Formula, System, Theory, Remark, Result
pristine copper (100) substrate, "surface Cu atom (bonded to 8 Cu, and to Mo of the adsorbate; level with the adsorbate-free surface's top heavy atom) beside reacted MoO2Cl2 (split into ClMoO2 (on Cu) and Cl (on Cu)), surface coverage 0.99 nm⁻²", r2SCAN+rVV10, other products may be lower, minimum bond distance r_min(Cu–Cu) 2.44 Å; maximum bond distance r_max(Cu–Cu) 2.65 Å; substrate–adsorbate bond distance d(Cu–Mo) 2.44 Å
4H-SiC, "Os_Si defect, at the k site of Si, total magnetic moment 2 μ_B for q = +2 and 1 μ_B for q = +1", DD-r2SCAN, such values missed their lab check, "E_em^vert (e⁻ capture, initial q = +2) 2.74 eV; vertical absorption energy for exciting an electron from the defect at charge +1 to the conduction band 3.25 eV; E_em for hole capture at q = +1 (vertical, if radiative) 0.25 eV; vertical photoionization energy for hole emission from charge state +2 0.76 eV"
gas-phase dissociation OsMe⁻ → Os⁻ + CH3, -, ωB97M-V//ωB97X-D3(BJ), not checked against measurements; a ground state's spin is unsure, reaction energy for dissociation at 0 K 2.62 eV
"TaCl₅ on O-terminated TiN(111), with a full O layer occupying the next N layer's sites", "intact molecule, surface coverage 1.08 nm^-2", vdW-DF2, not checked against measurements; an idealized termination, "energy of adsorption, negative when adsorption is favorable -0.48 eV"